DFT results

Crystal & Space group & Case & Method & Remark & Surface energy σ [J m-2] \\
\hline
TlCu$_3$In$_7$Te$_{12}$I & R3, No. 146 & (2-1-13)-oriented surface & r2SCAN+rVV10 & may be polar & 0.46 \\
MnGeO$_4$ & P2$_1$/c, No. 14 & (010)-oriented surface & r²SCAN & - & 1.32 \\
ZnBe$_3$Te$_4$ & I-43m, No. 217 & (321)-oriented surface & r²SCAN & perhaps lowered by a distortion & 0.59 \\
CrB$_2$ & P6$_3$/mmc, No. 194 & (10-10)-oriented surface & r²SCAN & - & 3.21 \\
Ti$_3$Ru$_3$AsP$_2$ & Pnma, No. 62 & (101)-oriented surface & r2SCAN+rVV10 & - & 2.27 \\
Ta$_2$MoC$_3$ & P6$_3$/mmc, No. 194 & (10-11)-oriented surface & r²SCAN & - & 2.60 \\
Ir$_3$InB & Pm-3m, No. 221 & (111)-oriented surface & r²SCAN & - & 1.81 \\
AlB2-type ThSi$_2$ & - & (10-11)-oriented surface & r²SCAN & - & 0.97 \\
K$_2$SnH$_6$ & Fm-3m, No. 225 & (311)-oriented surface & r²SCAN & - & 0.07 \\
Tl$_3$LaS$_3$ & R-3, No. 148 & (0001)-oriented surface & r2SCAN+rVV10 & - & 0.17 \\
NOF$_3$ & Pnma, No. 62 & (120)-oriented surface & r2SCAN+rVV10 & perhaps lowered by a distortion & 0.04 \\
MnAg$_3$ & I4/mmm, No. 139 & (114)-oriented surface & r²SCAN & - & 1.03 \\
La$_6$Ni$_6$P$_{16}$S & Cm, No. 8 & (20-1)-oriented surface, no spin & r²SCAN & - & 1.03 \\
Li$_5$Ga$_2$Al$_2$ & P-3m1, No. 164 & (01-11)-oriented surface & PBEsol & - & 0.87 \\
Mg$_2$SeS & P-4m2, No. 115 & (113)-oriented surface & r²SCAN & - & 0.76 \\
LiSnS & C2/m, No. 12 & (11-1)-oriented surface & r²SCAN & - & 0.32 \\
PtSbAs & P2$_1$3, No. 198 & (201)-oriented surface & r²SCAN & - & 1.31 \\
Sn$_3$GeO$_4$ & R3, No. 146 & (10-10)-oriented surface & r2SCAN+rVV10 & - & 0.64 \\
Hf$_2$RhIrBi$_2$ & P-4m2, No. 115 & (001)-oriented surface & r2SCAN+rVV10 & may be polar & 2.00 \\
HgGe$_4$Te$_5$ & P3m1, No. 156 & (01-13)-oriented surface & r2SCAN+rVV10 & - & 0.37 \\
WOCl4 & I4 & (110) surface & r2SCAN+rVV10 & - & 0.12 \\
NiAs-type PtBi & - & (10-10)-oriented surface & r²SCAN & - & 0.64 \\
YHf & P4/nmm & (001) surface & r2SCAN+D4 & - & 1.12 \\
ReBe$_3$ & Pm-3m, No. 221 & (100)-oriented surface & PBEsol & - & 2.62 \\